DFT results

Calculations on ScInGeSiO7 (P1) with LAK (remark: doubtful: it includes the strain energy of another functional's geometry) yield an enthalpy of mixing ΔH_mix from the Cm end members In2GeSiO7 and Sc2GeSiO7 of 0.827 meV/atom.